First-principles data

1. Na4MgTe2Cl2 (I4/mmm, #139): DFT-LDA volume 24.0 Å³ per atom
2. ordered AgBr0.25Cl0.75 (Pm-3m, #221): GFN1-xTB (tight binding) volume 22.6 Å³ per atom
3. La4Hf3ZrO14 (R-3m, #166): MACE-MPA-0 (machine-learned potential) volume 14.4 Å³ per atom
4. FeRu (P4/mmm): PET-OMat-S (machine-learned potential) volume 12.2 Å³ per atom
5. gold(III) sulfide (Au2S3) (Fdd2, #43): DFT (PBE) volume 21.8 Å³ per atom
6. OsSnS (Pmn21): DFT (PBEsol) volume 17.9 Å³ per atom
7. Y4P2S3 (P-6m2, #187): PET-OMat-S (machine-learned potential) volume 24.9 Å³ per atom
8. Sc2Ge2S5 (P-3m1, #164): rev-vdW-DF2 volume 20.7 Å³ per atom
9. zinc-blende SiGe (F-43m): DFT-LDA volume 20.8 Å³ per atom
10. Ga2Al3P4As (R3m, #160): PET-OMat-S (machine-learned potential) volume 21.4 Å³ per atom
11. LiCa4GaAs4 (Cm, #8): DFT (PBE) volume 24.5 Å³ per atom
12. ordered FeS0.25Te0.75 (Fmm2, #42): DFT (PBE) volume 22.2 Å³ per atom
13. Co3Ge2S2 (R-3m): WC volume 13.4 Å³ per atom
14. B2SbP (P-4m2): PBE+D4 volume 14.4 Å³ per atom
15. monoclinic indium monoselenide (C2/m, #12): PBE+D3(BJ) volume 25.7 Å³ per atom
16. KNa2Nb3S9 (P3m1): PET-OMat-S+D3(BJ) (machine-learned potential) volume 23.0 Å³ per atom